Relaxed structures from a DFT study of Cl on an inner site of S in free-standing monolayer TiS3

They can include metastable forms and reference structures, such as a clean host or a free molecule. Learned potentials proposed many of the starting structures, and made any amorphous part.

A slab (ClS143Ti48, charge +2, net moment 1 μB), relaxed in r2SCAN+rVV10:
192
Lattice="20.407 0 0 0 20.027 0 0 0 22" pbc="T T F"
S 0 1.479 8.21
S 3.408 1.476 8.163
S 6.802 1.478 8.169
S 10.203 1.478 8.169
S 13.605 1.478 8.169
S 16.998 1.476 8.163
S -0.001 3.512 8.212
S 3.408 3.512 8.162
S 6.802 3.511 8.169
S 10.203 3.511 8.169
S 13.605 3.512 8.17
S 16.997 3.512 8.163
S 0 6.492 8.157
S 3.405 6.488 8.164
S 6.804 6.487 8.163
S 10.203 6.485 8.164
S 13.602 6.486 8.163
S 17.002 6.488 8.163
S 0 8.524 8.166
S 3.402 8.52 8.158
S 6.804 8.519 8.161
S 10.203 8.517 8.162
S 13.602 8.518 8.161
S 17.004 8.52 8.158
S 0 11.492 8.157
S 3.403 11.492 8.158
S 6.804 11.492 8.158
S 10.203 11.492 8.16
S 13.603 11.492 8.158
S 17.004 11.492 8.158
S 0 13.524 8.158
S 3.403 13.524 8.158
S 6.804 13.524 8.159
S 10.203 13.524 8.159
S 13.603 13.524 8.159
S 17.004 13.524 8.158
S 0 16.493 8.164
S 3.402 16.495 8.159
S 6.805 16.498 8.16
S 10.204 16.499 8.162
S 13.603 16.498 8.161
S 17.004 16.495 8.159
S 0 18.525 8.158
S 3.405 18.527 8.163
S 6.805 18.53 8.163
S 10.204 18.531 8.164
S 13.603 18.53 8.163
S 17.002 18.527 8.163
Ti 1.763 2.495 9.64
Ti 18.643 2.494 9.64
Ti 5.125 2.494 9.671
Ti 8.509 2.494 9.666
Ti 11.897 2.495 9.666
Ti 15.281 2.495 9.672
Ti 1.705 7.509 9.655
Ti 5.107 7.507 9.659
Ti 8.504 7.503 9.66
Ti 11.902 7.503 9.66
Ti 15.299 7.507 9.658
Ti 18.701 7.509 9.655
Ti 1.702 12.508 9.653
Ti 5.104 12.508 9.655
Ti 8.504 12.508 9.656
Ti 11.903 12.508 9.656
Ti 15.302 12.508 9.655
Ti 18.705 12.508 9.653
Ti 1.706 17.507 9.655
Ti 5.108 17.509 9.658
Ti 8.505 17.513 9.66
Ti 11.902 17.513 9.66
Ti 15.3 17.509 9.659
Ti 18.701 17.507 9.655
S 1.701 5.004 10.565
S 5.104 4.995 10.564
S 8.503 4.995 10.565
S 11.903 4.995 10.566
S 15.303 4.995 10.564
S 18.706 5.004 10.565
S 1.702 10.006 10.558
S 5.105 10.005 10.558
S 8.504 10.004 10.561
S 11.902 10.004 10.561
S 15.301 10.005 10.558
S 18.704 10.006 10.558
S 1.702 15.01 10.558
S 5.105 15.011 10.558
S 8.504 15.012 10.561
S 11.903 15.012 10.561
S 15.302 15.011 10.559
S 18.705 15.01 10.558
S 1.701 20.012 10.564
S 5.104 20.021 10.564
S 8.503 20.021 10.566
S 11.903 20.021 10.566
S 15.302 20.021 10.564
S 18.705 20.012 10.564
S 3.384 2.494 11.438
S 6.797 2.494 11.44
S 10.203 2.495 11.437
S 13.609 2.495 11.44
S 17.023 2.495 11.438
S 0 7.515 11.429
S 3.405 7.505 11.426
S 6.804 7.5 11.428
S 10.203 7.5 11.428
S 13.602 7.5 11.428
S 17.001 7.505 11.426
S 0 12.508 11.423
S 3.404 12.508 11.423
S 6.804 12.508 11.424
S 10.203 12.508 11.425
S 13.602 12.508 11.424
S 17.003 12.508 11.423
S 0 17.501 11.429
S 3.406 17.511 11.426
S 6.805 17.516 11.428
S 10.204 17.516 11.429
S 13.603 17.516 11.428
S 17.002 17.511 11.426
Cl -0.001 2.495 11.45
Ti 3.411 5.014 12.332
Ti 6.807 5 12.335
Ti 10.203 4.999 12.335
Ti 13.599 5.001 12.335
Ti 16.995 5.015 12.332
Ti 0 5.1 12.335
Ti 0 10.017 12.328
Ti 3.404 10.011 12.327
Ti 6.804 10.007 12.328
Ti 10.203 10.006 12.329
Ti 13.602 10.007 12.328
Ti 17.002 10.01 12.327
Ti 0 14.999 12.328
Ti 3.405 15.006 12.327
Ti 6.804 15.009 12.328
Ti 10.204 15.01 12.329
Ti 13.603 15.009 12.329
Ti 17.003 15.006 12.327
Ti 0 19.916 12.335
Ti 3.412 20.001 12.332
Ti 6.808 20.016 12.335
Ti 10.204 20.017 12.335
Ti 13.599 20.016 12.336
Ti 16.996 20.001 12.332
S 1.683 0.977 13.818
S 5.094 1.002 13.831
S 8.502 1.005 13.834
S 11.906 1.005 13.835
S 15.313 1.002 13.832
S 18.725 0.977 13.819
S 1.681 4.012 13.819
S 5.094 3.988 13.832
S 8.501 3.984 13.834
S 11.905 3.984 13.834
S 15.312 3.988 13.832
S 18.724 4.012 13.818
S 1.717 6.043 13.842
S 5.108 6.02 13.829
S 8.504 6.017 13.83
S 11.902 6.017 13.83
S 15.299 6.021 13.83
S 18.692 6.043 13.843
S 1.699 8.998 13.823
S 5.1 8.993 13.825
S 8.502 8.99 13.827
S 11.904 8.99 13.826
S 15.306 8.992 13.825
S 18.707 8.998 13.824
S 1.703 11.029 13.824
S 5.103 11.024 13.824
S 8.503 11.022 13.825
S 11.903 11.022 13.825
S 15.303 11.024 13.824
S 18.704 11.029 13.824
S 1.703 13.987 13.823
S 5.104 13.992 13.825
S 8.504 13.993 13.825
S 11.904 13.993 13.825
S 15.303 13.992 13.824
S 18.704 13.987 13.824
S 1.7 16.018 13.824
S 5.101 16.024 13.824
S 8.503 16.025 13.827
S 11.904 16.025 13.827
S 15.306 16.024 13.825
S 18.708 16.018 13.824
S 1.715 18.973 13.842
S 5.107 18.996 13.83
S 8.504 18.999 13.83
S 11.902 19 13.83
S 15.298 18.996 13.83
S 18.69 18.973 13.842

A slab (ClS143Ti48, charge +1), relaxed in r2SCAN+rVV10:
192
Lattice="20.407 0 0 0 20.027 0 0 0 22" pbc="T T F"
S 0 1.478 8.208
S 3.403 1.477 8.163
S 6.799 1.477 8.167
S 10.203 1.477 8.166
S 13.606 1.477 8.167
S 17.001 1.476 8.162
S -0.002 3.512 8.208
S 3.404 3.514 8.164
S 6.799 3.512 8.169
S 10.203 3.512 8.167
S 13.607 3.512 8.167
S 17.001 3.513 8.162
S 3.402 6.491 8.163
S 6.802 6.487 8.165
S 10.202 6.486 8.166
S 13.601 6.488 8.165
S 17 6.491 8.163
S 20.404 6.495 8.157
S 0 8.527 8.164
S 3.402 8.524 8.162
S 6.803 8.52 8.165
S 10.202 8.519 8.166
S 13.601 8.521 8.163
S 17.004 8.524 8.159
S 0 11.491 8.163
S 3.403 11.491 8.164
S 6.804 11.491 8.165
S 10.204 11.491 8.166
S 13.604 11.491 8.166
S 17.005 11.492 8.164
S 0.001 13.524 8.162
S 3.403 13.524 8.164
S 6.804 13.524 8.166
S 10.204 13.524 8.166
S 13.603 13.524 8.165
S 17.005 13.525 8.164
S 0.001 16.489 8.164
S 3.403 16.493 8.159
S 6.805 16.495 8.162
S 10.205 16.496 8.165
S 13.604 16.496 8.163
S 17.005 16.494 8.159
S 0.003 18.522 8.156
S 3.407 18.525 8.162
S 6.806 18.528 8.164
S 10.206 18.529 8.164
S 13.605 18.529 8.164
S 17.005 18.527 8.163
Ti 1.76 2.494 9.642
Ti 18.644 2.494 9.641
Ti 5.123 2.494 9.672
Ti 8.508 2.494 9.666
Ti 11.898 2.494 9.666
Ti 15.282 2.495 9.671
Ti 1.704 7.512 9.657
Ti 5.107 7.508 9.663
Ti 8.504 7.504 9.666
Ti 11.9 7.504 9.665
Ti 15.297 7.509 9.662
Ti 18.699 7.514 9.656
Ti 1.703 12.508 9.661
Ti 5.106 12.507 9.663
Ti 8.505 12.507 9.666
Ti 11.903 12.508 9.665
Ti 15.302 12.508 9.663
Ti 18.705 12.508 9.661
Ti 1.707 17.504 9.656
Ti 5.109 17.507 9.661
Ti 8.507 17.511 9.664
Ti 11.903 17.511 9.664
Ti 15.301 17.508 9.662
Ti 18.702 17.505 9.656
S 1.697 5.004 10.563
S 5.1 4.994 10.56
S 8.501 4.994 10.56
S 11.903 4.994 10.559
S 15.304 4.995 10.559
S 18.707 5.005 10.562
S 1.7 10.006 10.56
S 5.103 10.004 10.56
S 8.503 10.003 10.561
S 11.903 10.003 10.561
S 15.303 10.005 10.559
S 18.705 10.007 10.56
S 1.702 15.009 10.559
S 5.104 15.01 10.559
S 8.504 15.012 10.56
S 11.905 15.012 10.56
S 15.305 15.011 10.559
S 18.707 15.01 10.559
S 1.698 20.011 10.561
S 5.102 20.021 10.558
S 8.502 20.021 10.558
S 11.905 20.021 10.558
S 15.305 20.022 10.559
S 18.708 20.012 10.561
S 3.38 2.494 11.438
S 6.795 2.494 11.441
S 10.203 2.494 11.438
S 13.611 2.494 11.44
S 17.026 2.495 11.438
S -0.001 7.517 11.431
S 3.402 7.504 11.43
S 6.802 7.499 11.434
S 10.203 7.499 11.435
S 13.604 7.5 11.434
S 17.003 7.506 11.429
S 0 12.508 11.431
S 3.402 12.508 11.431
S 6.803 12.507 11.434
S 10.204 12.507 11.435
S 13.604 12.508 11.434
S 17.005 12.509 11.431
S 0.002 17.5 11.43
S 3.405 17.511 11.428
S 6.804 17.516 11.432
S 10.205 17.517 11.434
S 13.606 17.516 11.433
S 17.006 17.512 11.428
Cl -0.002 2.496 11.45
Ti 3.411 5.015 12.329
Ti 6.807 5 12.331
Ti 10.202 4.998 12.33
Ti 13.598 5 12.33
Ti 16.993 5.018 12.328
Ti -0.002 5.105 12.331
Ti 0 10.019 12.331
Ti 3.404 10.011 12.328
Ti 6.804 10.006 12.33
Ti 10.203 10.005 12.331
Ti 13.602 10.007 12.33
Ti 17.002 10.012 12.329
Ti 0.001 14.998 12.33
Ti 3.406 15.005 12.328
Ti 6.806 15.009 12.329
Ti 10.205 15.01 12.33
Ti 13.603 15.009 12.329
Ti 17.003 15.006 12.328
Ti 0.002 19.912 12.332
Ti 3.414 19.999 12.327
Ti 6.809 20.015 12.329
Ti 10.205 20.017 12.329
Ti 13.6 20.016 12.329
Ti 16.996 20.002 12.328
S 1.686 0.977 13.814
S 5.096 1.003 13.827
S 8.504 1.006 13.829
S 11.908 1.006 13.829
S 15.317 1.003 13.829
S 18.73 0.977 13.816
S 1.674 4.014 13.818
S 5.09 3.986 13.831
S 8.499 3.982 13.83
S 11.904 3.982 13.83
S 15.311 3.986 13.827
S 18.721 4.014 13.815
S 1.719 6.045 13.84
S 5.109 6.02 13.828
S 8.504 6.015 13.829
S 11.903 6.015 13.828
S 15.298 6.02 13.829
S 18.691 6.045 13.844
S 1.698 8.998 13.827
S 5.099 8.99 13.828
S 8.502 8.988 13.83
S 11.904 8.988 13.83
S 15.307 8.991 13.827
S 18.706 8.998 13.826
S 1.703 11.03 13.828
S 5.102 11.023 13.829
S 8.503 11.021 13.83
S 11.903 11.022 13.83
S 15.303 11.024 13.83
S 18.705 11.03 13.83
S 1.703 13.988 13.83
S 5.104 13.992 13.828
S 8.504 13.994 13.83
S 11.905 13.994 13.829
S 15.305 13.992 13.828
S 18.705 13.988 13.829
S 1.701 16.02 13.825
S 5.101 16.025 13.827
S 8.504 16.027 13.829
S 11.906 16.027 13.829
S 15.308 16.025 13.828
S 18.709 16.02 13.826
S 1.714 18.973 13.844
S 5.106 18.996 13.827
S 8.503 19 13.827
S 11.902 19 13.826
S 15.297 18.996 13.826
S 18.688 18.972 13.842

A slab (ClS143Ti48, charge +1, net moment 2 μB), relaxed in r2SCAN+rVV10:
192
Lattice="20.407 0 0 0 20.027 0 0 0 22" pbc="T T F"
S 0 1.478 8.2
S 3.407 1.477 8.156
S 6.8 1.478 8.163
S 10.203 1.478 8.163
S 13.606 1.478 8.163
S 16.999 1.477 8.154
S -0.002 3.512 8.199
S 3.407 3.513 8.154
S 6.8 3.512 8.163
S 10.203 3.511 8.163
S 13.605 3.512 8.163
S 16.998 3.513 8.155
S -0.001 6.491 8.157
S 3.404 6.487 8.163
S 6.803 6.485 8.162
S 10.203 6.484 8.163
S 13.602 6.485 8.162
S 17.002 6.488 8.162
S 0 8.524 8.163
S 3.402 8.52 8.157
S 6.803 8.518 8.16
S 10.202 8.517 8.161
S 13.602 8.518 8.159
S 17.004 8.521 8.157
S 0 11.492 8.158
S 3.403 11.492 8.158
S 6.804 11.492 8.159
S 10.203 11.492 8.16
S 13.602 11.492 8.159
S 17.004 11.492 8.158
S 0 13.525 8.158
S 3.403 13.525 8.158
S 6.804 13.525 8.159
S 10.203 13.525 8.16
S 13.602 13.525 8.159
S 17.003 13.525 8.158
S 0 16.493 8.163
S 3.402 16.496 8.157
S 6.805 16.498 8.159
S 10.204 16.499 8.161
S 13.603 16.498 8.16
S 17.005 16.496 8.157
S 0 18.526 8.157
S 3.405 18.529 8.163
S 6.805 18.531 8.163
S 10.204 18.532 8.163
S 13.603 18.532 8.163
S 17.003 18.529 8.163
Ti 1.76 2.495 9.638
Ti 18.646 2.495 9.638
Ti 5.12 2.495 9.669
Ti 8.506 2.495 9.664
Ti 11.899 2.495 9.664
Ti 15.286 2.495 9.669
Ti 1.705 7.507 9.656
Ti 5.106 7.505 9.66
Ti 8.504 7.502 9.661
Ti 11.902 7.502 9.661
Ti 15.3 7.505 9.659
Ti 18.701 7.508 9.656
Ti 1.702 12.508 9.655
Ti 5.104 12.508 9.657
Ti 8.504 12.508 9.659
Ti 11.903 12.508 9.659
Ti 15.302 12.508 9.657
Ti 18.705 12.508 9.655
Ti 1.705 17.509 9.656
Ti 5.107 17.511 9.659
Ti 8.505 17.515 9.661
Ti 11.902 17.515 9.661
Ti 15.3 17.512 9.66
Ti 18.702 17.509 9.656
S 1.701 5.006 10.562
S 5.103 4.997 10.562
S 8.502 4.997 10.564
S 11.903 4.997 10.563
S 15.303 4.998 10.562
S 18.705 5.006 10.562
S 1.702 10.008 10.557
S 5.105 10.006 10.558
S 8.504 10.005 10.56
S 11.902 10.005 10.56
S 15.301 10.006 10.558
S 18.704 10.008 10.557
S 1.702 15.009 10.557
S 5.105 15.01 10.558
S 8.505 15.012 10.56
S 11.903 15.012 10.56
S 15.302 15.011 10.558
S 18.705 15.009 10.557
S 1.701 20.011 10.562
S 5.104 20.019 10.562
S 8.503 20.019 10.564
S 11.903 20.019 10.564
S 15.303 20.019 10.562
S 18.705 20.011 10.562
Cl -0.001 2.496 11.447
S 3.386 2.495 11.435
S 6.799 2.495 11.436
S 10.203 2.495 11.432
S 13.607 2.495 11.436
S 17.02 2.495 11.435
S -0.001 7.518 11.428
S 3.404 7.507 11.426
S 6.804 7.502 11.427
S 10.203 7.501 11.427
S 13.602 7.502 11.427
S 17.001 7.508 11.425
S 0 12.508 11.423
S 3.404 12.508 11.423
S 6.804 12.508 11.424
S 10.203 12.508 11.425
S 13.602 12.508 11.424
S 17.003 12.508 11.423
S 0 17.499 11.428
S 3.405 17.509 11.425
S 6.804 17.515 11.427
S 10.204 17.516 11.427
S 13.603 17.515 11.427
S 17.002 17.509 11.426
Ti 3.409 5.014 12.329
Ti 6.805 4.999 12.331
Ti 10.203 4.997 12.331
Ti 13.6 4.999 12.331
Ti 16.997 5.015 12.329
Ti -0.001 5.102 12.331
Ti -0.001 10.016 12.326
Ti 3.404 10.01 12.324
Ti 6.803 10.006 12.326
Ti 10.203 10.005 12.327
Ti 13.602 10.006 12.326
Ti 17.002 10.01 12.324
Ti 0 15 12.326
Ti 3.404 15.007 12.324
Ti 6.804 15.011 12.326
Ti 10.204 15.011 12.327
Ti 13.603 15.011 12.326
Ti 17.003 15.007 12.324
Ti 0 19.915 12.331
Ti 3.41 20.002 12.329
Ti 6.806 20.018 12.331
Ti 10.204 20.019 12.331
Ti 13.601 20.018 12.331
Ti 16.998 20.002 12.329
S 1.682 0.979 13.814
S 5.093 1.003 13.83
S 8.501 1.007 13.832
S 11.907 1.007 13.832
S 15.316 1.004 13.83
S 18.728 0.979 13.815
S 1.679 4.011 13.816
S 5.091 3.986 13.831
S 8.5 3.982 13.832
S 11.905 3.983 13.832
S 15.314 3.987 13.829
S 18.725 4.011 13.814
S 1.717 6.043 13.844
S 5.109 6.02 13.83
S 8.505 6.016 13.829
S 11.902 6.016 13.829
S 15.297 6.02 13.83
S 18.69 6.042 13.846
S 1.698 8.997 13.822
S 5.1 8.991 13.824
S 8.502 8.989 13.825
S 11.904 8.989 13.825
S 15.306 8.991 13.823
S 18.706 8.997 13.821
S 1.703 11.029 13.824
S 5.103 11.024 13.824
S 8.503 11.022 13.825
S 11.903 11.022 13.825
S 15.303 11.024 13.824
S 18.704 11.029 13.824
S 1.703 13.988 13.825
S 5.104 13.992 13.824
S 8.504 13.994 13.825
S 11.904 13.994 13.825
S 15.303 13.993 13.824
S 18.704 13.987 13.824
S 1.7 16.02 13.821
S 5.101 16.025 13.824
S 8.503 16.027 13.825
S 11.905 16.027 13.825
S 15.307 16.026 13.824
S 18.708 16.02 13.822
S 1.716 18.975 13.846
S 5.109 18.997 13.829
S 8.505 19.001 13.829
S 11.902 19.001 13.829
S 15.296 18.997 13.829
S 18.689 18.974 13.845

A slab (ClS143Ti48, net moment 1 μB), relaxed in r2SCAN+rVV10:
192
Lattice="20.407 0 0 0 20.027 0 0 0 22" pbc="T T F"
S 0.003 1.477 8.197
S 3.408 1.475 8.157
S 6.802 1.477 8.164
S 10.204 1.477 8.162
S 13.608 1.477 8.162
S 17.001 1.475 8.156
S 0.003 3.512 8.197
S 3.409 3.512 8.158
S 6.802 3.512 8.165
S 10.205 3.512 8.162
S 13.609 3.512 8.161
S 17.003 3.512 8.153
S 0 6.492 8.156
S 3.404 6.487 8.161
S 6.804 6.484 8.161
S 10.204 6.483 8.161
S 13.604 6.484 8.161
S 17.004 6.487 8.162
S 0.002 8.526 8.159
S 3.404 8.521 8.154
S 6.805 8.518 8.158
S 10.204 8.517 8.159
S 13.604 8.519 8.157
S 17.006 8.521 8.153
S 0 11.492 8.155
S 3.403 11.492 8.155
S 6.804 11.491 8.157
S 10.204 11.491 8.157
S 13.603 11.491 8.157
S 17.004 11.491 8.156
S 0.001 13.526 8.155
S 3.404 13.526 8.156
S 6.805 13.525 8.157
S 10.204 13.526 8.157
S 13.604 13.526 8.157
S 17.005 13.525 8.155
S 0 16.492 8.159
S 3.403 16.495 8.154
S 6.806 16.498 8.158
S 10.205 16.499 8.16
S 13.604 16.498 8.159
S 17.004 16.495 8.156
S 0.004 18.526 8.159
S 3.407 18.529 8.163
S 6.806 18.532 8.162
S 10.206 18.533 8.162
S 13.606 18.532 8.161
S 17.006 18.529 8.162
Ti 1.76 2.494 9.64
Ti 18.65 2.494 9.638
Ti 5.122 2.494 9.673
Ti 8.508 2.494 9.666
Ti 11.901 2.495 9.664
Ti 15.289 2.495 9.67
Ti 1.706 7.51 9.656
Ti 5.108 7.505 9.66
Ti 8.505 7.501 9.661
Ti 11.903 7.502 9.661
Ti 15.301 7.506 9.66
Ti 18.702 7.511 9.655
Ti 1.703 12.508 9.655
Ti 5.106 12.508 9.657
Ti 8.505 12.508 9.658
Ti 11.903 12.508 9.659
Ti 15.303 12.508 9.657
Ti 18.705 12.508 9.655
Ti 1.707 17.506 9.657
Ti 5.109 17.51 9.66
Ti 8.507 17.515 9.662
Ti 11.904 17.515 9.662
Ti 15.301 17.511 9.661
Ti 18.703 17.507 9.656
S 1.7 5.006 10.559
S 5.102 4.997 10.557
S 8.503 4.997 10.558
S 11.905 4.996 10.557
S 15.306 4.997 10.556
S 18.709 5.006 10.558
S 1.701 10.009 10.552
S 5.104 10.006 10.551
S 8.504 10.004 10.552
S 11.904 10.004 10.553
S 15.304 10.006 10.552
S 18.706 10.009 10.552
S 1.702 15.008 10.552
S 5.104 15.01 10.552
S 8.505 15.012 10.553
S 11.904 15.012 10.553
S 15.305 15.01 10.552
S 18.707 15.008 10.552
S 1.701 20.009 10.56
S 5.103 20.018 10.558
S 8.503 20.019 10.558
S 11.906 20.02 10.557
S 15.306 20.019 10.557
S 18.708 20.009 10.559
Cl 0.002 2.497 11.444
S 3.386 2.494 11.437
S 6.799 2.494 11.44
S 10.206 2.495 11.436
S 13.612 2.494 11.438
S 17.025 2.495 11.435
S 0.001 7.52 11.428
S 3.404 7.507 11.426
S 6.804 7.502 11.429
S 10.204 7.501 11.429
S 13.605 7.501 11.428
S 17.005 7.508 11.426
S 0 12.508 11.423
S 3.403 12.508 11.423
S 6.804 12.508 11.425
S 10.204 12.508 11.426
S 13.604 12.508 11.425
S 17.005 12.508 11.423
S 0.001 17.496 11.429
S 3.405 17.508 11.427
S 6.804 17.514 11.43
S 10.205 17.516 11.43
S 13.606 17.515 11.43
S 17.006 17.509 11.427
Ti 3.411 5.015 12.325
Ti 6.807 4.999 12.327
Ti 10.205 4.997 12.326
Ti 13.602 4.999 12.326
Ti 16.998 5.015 12.323
Ti 0.001 5.108 12.326
Ti 0 10.019 12.322
Ti 3.405 10.011 12.318
Ti 6.805 10.006 12.32
Ti 10.204 10.005 12.32
Ti 13.603 10.006 12.32
Ti 17.003 10.011 12.319
Ti 0.001 14.997 12.322
Ti 3.405 15.005 12.319
Ti 6.806 15.01 12.32
Ti 10.204 15.011 12.321
Ti 13.603 15.01 12.321
Ti 17.003 15.005 12.319
Ti 0.002 19.909 12.328
Ti 3.412 19.998 12.326
Ti 6.808 20.016 12.328
Ti 10.205 20.019 12.327
Ti 13.603 20.018 12.327
Ti 16.999 20.001 12.325
S 1.684 0.977 13.811
S 5.093 1.002 13.827
S 8.502 1.007 13.83
S 11.908 1.008 13.83
S 15.318 1.004 13.828
S 18.731 0.978 13.813
S 1.679 4.012 13.812
S 5.091 3.987 13.829
S 8.501 3.982 13.83
S 11.907 3.982 13.829
S 15.316 3.985 13.826
S 18.728 4.011 13.81
S 1.72 6.044 13.844
S 5.112 6.021 13.827
S 8.507 6.017 13.826
S 11.904 6.017 13.826
S 15.299 6.02 13.827
S 18.69 6.043 13.844
S 1.699 8.997 13.817
S 5.1 8.99 13.819
S 8.502 8.988 13.821
S 11.905 8.988 13.821
S 15.307 8.99 13.819
S 18.708 8.997 13.818
S 1.704 11.03 13.822
S 5.105 11.024 13.821
S 8.504 11.022 13.821
S 11.904 11.023 13.821
S 15.303 11.024 13.821
S 18.705 11.03 13.823
S 1.704 13.986 13.823
S 5.105 13.991 13.821
S 8.504 13.993 13.822
S 11.904 13.993 13.822
S 15.304 13.99 13.82
S 18.704 13.985 13.822
S 1.7 16.019 13.818
S 5.101 16.025 13.82
S 8.503 16.027 13.822
S 11.905 16.028 13.823
S 15.308 16.025 13.822
S 18.709 16.018 13.819
S 1.716 18.971 13.847
S 5.11 18.994 13.83
S 8.507 19 13.828
S 11.904 19 13.826
S 15.298 18.996 13.826
S 18.689 18.972 13.845

A slab (ClS143Ti48, net moment 1 μB), relaxed in r2SCAN+rVV10:
192
Lattice="20.407 0 0 0 20.027 0 0 0 22" pbc="T T F"
S 0 1.477 8.197
S 3.406 1.476 8.155
S 6.8 1.477 8.163
S 10.204 1.477 8.163
S 13.607 1.477 8.163
S 17.001 1.477 8.155
S 0.001 3.512 8.197
S 3.407 3.513 8.156
S 6.8 3.512 8.164
S 10.204 3.512 8.163
S 13.608 3.512 8.163
S 17.001 3.513 8.155
S 0 6.49 8.158
S 3.404 6.487 8.162
S 6.804 6.485 8.161
S 10.204 6.483 8.161
S 13.604 6.484 8.161
S 17.004 6.488 8.161
S 0.001 8.524 8.159
S 3.404 8.521 8.155
S 6.805 8.519 8.158
S 10.204 8.518 8.159
S 13.604 8.519 8.158
S 17.006 8.522 8.154
S 0 11.491 8.155
S 3.403 11.491 8.155
S 6.804 11.491 8.157
S 10.204 11.491 8.158
S 13.603 11.491 8.157
S 17.004 11.491 8.155
S 0 13.525 8.154
S 3.403 13.525 8.156
S 6.804 13.525 8.157
S 10.204 13.525 8.158
S 13.603 13.525 8.157
S 17.005 13.525 8.155
S -0.001 16.492 8.159
S 3.401 16.495 8.155
S 6.804 16.497 8.158
S 10.203 16.498 8.159
S 13.602 16.497 8.158
S 17.004 16.495 8.155
S 0 18.526 8.157
S 3.403 18.529 8.161
S 6.803 18.532 8.161
S 10.203 18.533 8.161
S 13.604 18.531 8.161
S 17.004 18.529 8.161
Ti 1.759 2.494 9.64
Ti 18.648 2.495 9.639
Ti 5.12 2.494 9.671
Ti 8.507 2.494 9.665
Ti 11.9 2.495 9.665
Ti 15.288 2.494 9.671
Ti 1.706 7.51 9.656
Ti 5.108 7.506 9.66
Ti 8.505 7.502 9.662
Ti 11.903 7.502 9.661
Ti 15.301 7.506 9.66
Ti 18.702 7.51 9.656
Ti 1.703 12.508 9.655
Ti 5.105 12.508 9.657
Ti 8.504 12.508 9.659
Ti 11.903 12.508 9.659
Ti 15.302 12.508 9.656
Ti 18.705 12.508 9.654
Ti 1.705 17.506 9.656
Ti 5.107 17.51 9.66
Ti 8.504 17.514 9.662
Ti 11.902 17.514 9.662
Ti 15.3 17.51 9.66
Ti 18.701 17.506 9.656
S 1.7 5.007 10.559
S 5.102 4.998 10.557
S 8.503 4.997 10.558
S 11.905 4.997 10.557
S 15.306 4.998 10.557
S 18.708 5.007 10.559
S 1.702 10.009 10.552
S 5.104 10.006 10.552
S 8.504 10.005 10.553
S 11.904 10.005 10.553
S 15.304 10.006 10.552
S 18.707 10.009 10.552
S 1.701 15.007 10.552
S 5.103 15.01 10.552
S 8.503 15.011 10.553
S 11.903 15.011 10.553
S 15.304 15.01 10.552
S 18.706 15.007 10.552
S 1.699 20.009 10.559
S 5.101 20.018 10.557
S 8.502 20.019 10.558
S 11.905 20.019 10.557
S 15.306 20.018 10.557
S 18.707 20.009 10.559
Cl 0 2.495 11.447
S 3.384 2.494 11.437
S 6.798 2.495 11.439
S 10.204 2.495 11.436
S 13.61 2.495 11.439
S 17.023 2.495 11.436
S 0.001 7.52 11.428
S 3.404 7.508 11.426
S 6.803 7.502 11.429
S 10.204 7.501 11.43
S 13.605 7.502 11.429
S 17.005 7.508 11.426
S 0 12.508 11.423
S 3.403 12.508 11.423
S 6.803 12.508 11.426
S 10.204 12.508 11.427
S 13.604 12.508 11.426
S 17.005 12.508 11.423
S 0 17.496 11.428
S 3.403 17.508 11.426
S 6.802 17.514 11.429
S 10.203 17.515 11.43
S 13.604 17.514 11.429
S 17.004 17.508 11.426
Ti 3.411 5.016 12.325
Ti 6.807 4.999 12.327
Ti 10.204 4.997 12.326
Ti 13.601 4.999 12.327
Ti 16.998 5.016 12.325
Ti 0.001 5.107 12.326
Ti 0.001 10.019 12.321
Ti 3.405 10.011 12.319
Ti 6.805 10.006 12.321
Ti 10.204 10.005 12.321
Ti 13.603 10.006 12.32
Ti 17.003 10.011 12.319
Ti 0 14.997 12.321
Ti 3.404 15.005 12.319
Ti 6.804 15.01 12.321
Ti 10.203 15.011 12.321
Ti 13.602 15.01 12.321
Ti 17.002 15.005 12.319
Ti 0 19.909 12.327
Ti 3.41 20 12.325
Ti 6.806 20.017 12.327
Ti 10.203 20.019 12.326
Ti 13.601 20.017 12.327
Ti 16.997 20 12.325
S 1.68 0.977 13.81
S 5.091 1.002 13.828
S 8.5 1.007 13.83
S 11.907 1.007 13.83
S 15.317 1.002 13.828
S 18.729 0.977 13.812
S 1.679 4.012 13.811
S 5.091 3.986 13.828
S 8.501 3.982 13.83
S 11.907 3.982 13.83
S 15.317 3.987 13.828
S 18.728 4.012 13.81
S 1.72 6.044 13.844
S 5.112 6.021 13.827
S 8.506 6.017 13.826
S 11.903 6.017 13.826
S 15.297 6.021 13.827
S 18.69 6.044 13.845
S 1.699 8.998 13.819
S 5.1 8.991 13.821
S 8.503 8.989 13.822
S 11.905 8.989 13.822
S 15.308 8.991 13.82
S 18.708 8.997 13.818
S 1.704 11.031 13.822
S 5.105 11.025 13.821
S 8.504 11.023 13.822
S 11.904 11.023 13.822
S 15.304 11.025 13.821
S 18.705 11.03 13.823
S 1.703 13.986 13.823
S 5.104 13.991 13.821
S 8.503 13.993 13.822
S 11.903 13.993 13.822
S 15.303 13.991 13.821
S 18.703 13.985 13.822
S 1.699 16.019 13.818
S 5.1 16.025 13.82
S 8.502 16.027 13.822
S 11.905 16.027 13.822
S 15.307 16.025 13.82
S 18.708 16.018 13.819
S 1.717 18.972 13.846
S 5.11 18.995 13.828
S 8.505 18.999 13.826
S 11.901 18.999 13.826
S 15.295 18.995 13.827
S 18.688 18.971 13.845
